YNp3H8 [Pm-3m] by PBEsol → ν_H 0.322, longitudinal wave velocity of the polycrystalline aggregate 3.646 km s⁻¹, polycrystalline transverse sound velocity 1.870 km s⁻¹, elastic-constant Debye temperature T_D 276.6 K
Fr2NaFeCl6 [Fm-3m] by PBEsol → ν_H 0.265, longitudinal wave velocity of the polycrystalline aggregate 2.982 km s⁻¹, polycrystalline transverse sound velocity 1.686 km s⁻¹, elastic-constant Debye temperature T_D 184.7 K
beta-cristobalite silica [I-42d] by PBEsol (remark: doubtful: two programs disagree under PBEsol) → ν_H 0.043 [observed: SiO2 (amorphous): Poisson's ratio = 0.17]
CaAlF6 [Fm-3m] by PBEsol → ν_H 0.352
Lu4C3 [I-43d] by HSE06 → ν_H 0.290, longitudinal wave velocity of the polycrystalline aggregate 3.834 km s⁻¹, polycrystalline transverse sound velocity 2.084 km s⁻¹, elastic-constant Debye temperature T_D 275.1 K
V2CrRh5 [Amm2] by PBEsol (remark: not the ground state) → ν_H 0.280, longitudinal wave velocity of the polycrystalline aggregate 6.395 km s⁻¹, polycrystalline transverse sound velocity 3.534 km s⁻¹, elastic-constant Debye temperature T_D 497.5 K
Hf3Ag [Pm-3n] by PET-OMAD-S (machine-learned potential) → ν_H 0.329, longitudinal wave velocity of the polycrystalline aggregate 3.569 km s⁻¹, polycrystalline transverse sound velocity 1.802 km s⁻¹, elastic-constant Debye temperature T_D 221.4 K
Cr3Si-type Mo3Pt by AM05 → ν_H 0.352, longitudinal wave velocity of the polycrystalline aggregate 5.695 km s⁻¹, polycrystalline transverse sound velocity 2.723 km s⁻¹, elastic-constant Debye temperature T_D 367.9 K
Cs3CoH6 [Fm-3m] by PBEsol → ν_H 0.260, longitudinal wave velocity of the polycrystalline aggregate 3.023 km s⁻¹, polycrystalline transverse sound velocity 1.722 km s⁻¹, elastic-constant Debye temperature T_D 222.3 K
Ca2NF [Fd-3m] by PBEsol → ν_H 0.237, longitudinal wave velocity of the polycrystalline aggregate 6.665 km s⁻¹, polycrystalline transverse sound velocity 3.913 km s⁻¹, elastic-constant Debye temperature T_D 523.1 K
NaCl-type zinc selenide by PBEsol → ν_H 0.297, longitudinal wave velocity of the polycrystalline aggregate 4.522 km s⁻¹, polycrystalline transverse sound velocity 2.430 km s⁻¹, elastic-constant Debye temperature T_D 306.5 K [observed: ZnSe (F-43m): longitudinal speed of sound = 4.27 km/s (298 K), transverse speed of sound = 2.46 km/s; ZnSe (sphalerite, F-43m): Poisson's ratio = 0.28 (CVD material); ZnSe (zincblende, F-43m): Debye temperature = 271 K (calorimetric, low-temperature limit)]
Co4Ni3Pt3 [Cmmm] by r2SCAN → ν_H 0.328, longitudinal wave velocity of the polycrystalline aggregate 5.036 km s⁻¹, polycrystalline transverse sound velocity 2.548 km s⁻¹, elastic-constant Debye temperature T_D 368.9 K